When gallium substituting for aluminum (6-fold site) in Pt2Al3 [P-3m1, #164] (1 in 27) is calculated with DFT-LDA, the density of electronic states g(E) within roughly 0.4 eV on either side of the Fermi level is 0.195 states/eV per atom. We ran GGA-PBEsol on Pt5Al [Cmmm, #65] and found that its density of electronic states g(E) within roughly 0.4 eV on either side of the Fermi level is 0.721 states/eV per atom. When MgNi2In4 [R-3m, #166] is calculated with GGA-PBEsol, the density of electronic states g(E) within roughly 0.4 eV on either side of the Fermi level is 0.481 states/eV per atom. When silicon substituting for gallium in NbCr4Ga [F-43m, #216] (1 in 4) is calculated with optB88-vdW, the density of electronic states g(E) within roughly 0.4 eV on either side of the Fermi level is 0.633 states/eV per atom. We ran GGA-PBEsol on Fe4Co2PtNi [P4/mmm] and found that its density of electronic states g(E) within roughly 0.4 eV on either side of the Fermi level is 1.182 states/eV per atom, its spin polarization near E_F is -25.56 % and its maximum local spin moment is 2.619 μB. When Al substituting for Ge in Cr3Ge [Pm-3n] (1 in 8) is calculated with r2SCAN meta-GGA, the density of electronic states g(E) within roughly 0.4 eV on either side of the Fermi level is 0.702 states/eV per atom. We ran r2SCAN-L on vanadium substituting for titanium in MoSi2-type Ti2Pd [I4/mmm, #139] (25% V) and found that its density of electronic states g(E) within roughly 0.4 eV on either side of the Fermi level is 1.037 states/eV per atom. When Ba3Cu6Si2Ge [C2/m, #12] is calculated with DFT-LDA, the density of electronic states g(E) within roughly 0.4 eV on either side of the Fermi level is 0.437 states/eV per atom. We ran r2SCAN meta-GGA on Zr3TiSe4 [Fdd2] and found that its density of electronic states g(E) within roughly 0.4 eV on either side of the Fermi level is 0.469 states/eV per atom. When Mg2AgGa8 [P4/mmm] is calculated with DFT-LDA, the density of electronic states g(E) within roughly 0.4 eV on either side of the Fermi level is 0.369 states/eV per atom. We ran r2SCAN+SOC on Zr4Co7Ge6 [Im-3m] and found that its density of electronic states g(E) within roughly 0.4 eV on either side of the Fermi level is 0.525 states/eV per atom. When neutral antisite rhodium on the gold sublattice (next to 2 Au and 6 Bi) in RhAu2Bi4 [C2/m, #12] (28-atom cell) is calculated with HISS, the density of electronic states g(E) within roughly 0.4 eV on either side of the Fermi level is 0.375 states/eV per atom. When Ca substituting for Sr in SrPdSb [I41md] (1 in 10) is calculated with r2SCAN+D3(BJ), the density of electronic states g(E) within roughly 0.4 eV on either side of the Fermi level is 0.410 states/eV per atom. We ran HSE06 hybrid DFT on Hf substituting for Ta (site 3 of 3) in Ta5Mo [C2/m] (1 in 20) and found that its density of electronic states g(E) within roughly 0.4 eV on either side of the Fermi level is 0.817 states/eV per atom. When neutral antisite tantalum on the platinum sublattice (site 1 of 4) in Ta2Pt9Ni [P4/mmm, #123] (24-atom cell) is calculated with r2SCAN meta-GGA, the density of electronic states g(E) within roughly 0.4 eV on either side of the Fermi level is 0.531 states/eV per atom, the spin polarization near E_F is -20.96 %, the net spin magnetisation per cell is 1.125 μB and the maximum local spin moment is 0.464 μB. When phosphorus substituting for carbon in Mg2Ti4CN [P-3m1, #164] (1 in 4) is calculated with r2SCAN+rVV10, the density of electronic states g(E) within roughly 0.4 eV on either side of the Fermi level is 0.622 states/eV per atom. We ran rev-vdW-DF2 on PdAu4SnAs2 [Immm] and found that its density of electronic states g(E) within roughly 0.4 eV on either side of the Fermi level is 0.432 states/eV per atom. We ran GGA-PBEsol on a neutral Nb vacancy (next to 14 Nb) in Nb5In [P4/mmm] (24-atom cell) and found that its density of electronic states g(E) within roughly 0.4 eV on either side of the Fermi level is 0.932 states/eV per atom. We ran optB88-vdW on a neutral platinum-site vacancy (site 4 of 5) in Y2Pt8P [Cm, #8] (33-atom cell) and found that its density of electronic states g(E) within roughly 0.4 eV on either side of the Fermi level is 0.476 states/eV per atom. We ran GFN1-xTB (tight binding) on a neutral oxygen interstitial in Si8CGe7 [Cm, #8] (32-atom cell) and found that its density of electronic states g(E) within roughly 0.4 eV on either side of the Fermi level is 0.111 states/eV per atom. When Mg3Au2In3Ge [Cm, #8] is calculated with HSE06 hybrid DFT, the density of electronic states g(E) within roughly 0.4 eV on either side of the Fermi level is 0.286 states/eV per atom. When Sc4PdNi2Ag [R-3m] is calculated with r2SCAN meta-GGA, the density of electronic states g(E) within roughly 0.4 eV on either side of the Fermi level is 0.682 states/eV per atom. When a neutral zinc-site vacancy (next to 3 Sn) in ordered Ba0.5Sr0.5ZnSi0.5Sn0.5 [P3m1, #156] (24-atom cell) is calculated with r2SCAN+SOC, the density of electronic states g(E) within roughly 0.4 eV on either side of the Fermi level is 0.258 states/eV per atom. When Rh8Pt3 [C2/m, #12] is calculated with HSEsol, the density of electronic states g(E) within roughly 0.4 eV on either side of the Fermi level is 1.044 states/eV per atom. We ran SOGGA on neutral antisite platinum on the copper sublattice in PtPd4Cu4 [I4/mmm, #139] (27-atom cell) and found that its density of electronic states g(E) within roughly 0.4 eV on either side of the Fermi level is 1.029 states/eV per atom. When TiHf2NbO8 [P1, #1] is calculated with OFR2, the density of electronic states g(E) within roughly 0.4 eV on either side of the Fermi level is 0.309 states/eV per atom, the spin polarization near E_F is 61.53 % and the maximum local spin moment is 0.480 μB. We ran HISS on a neutral platinum-site vacancy in Ru2PtGa3 [P4/mmm, #123] (24-atom cell) and found that its density of electronic states g(E) within roughly 0.4 eV on either side of the Fermi level is 0.232 states/eV per atom. We ran GGA-PBEsol on a neutral Al-on-Fe antisite (next to 2 Al and 12 Fe) in Fe8Al [I4/mmm] (27-atom cell) and found that its density of electronic states g(E) within roughly 0.4 eV on either side of the Fermi level is 0.903 states/eV per atom, its spin polarization near E_F is 15.92 % and its maximum local spin moment is 2.180 μB. When a neutral Ge-on-Si antisite (next to 2 Ge and 2 Sn) in SnGe4Si [P1] (24-atom cell) is calculated with GGA-PBEsol, the density of electronic states g(E) within roughly 0.4 eV on either side of the Fermi level is 0.064 states/eV per atom. When CaY2HfP4 [P2/m, #10] is calculated with r2SCAN meta-GGA, the density of electronic states g(E) within roughly 0.4 eV on either side of the Fermi level is 0.125 states/eV per atom. When tantalum substituting for vanadium in V3Te [Pm-3n, #223] (1 in 24) is calculated with r2SCAN+rVV10, the density of electronic states g(E) within roughly 0.4 eV on either side of the Fermi level is 0.600 states/eV per atom. When a neutral tin-site vacancy in Zr5BSn3 [P6_3/mcm, #193] (36-atom cell) is calculated with GGA-PBEsol, the density of electronic states g(E) within roughly 0.4 eV on either side of the Fermi level is 0.671 states/eV per atom.